DFT results

Compound & Symmetry & Theory & Remark & N(E) within ~0.2 eV of E$_F$ [states/eV per atom] \\
\hline
orthorhombic AuBa$_2$SbTe$_4$ & Pmmm & DFT (PBEsol) & doubtful & 0.276 \\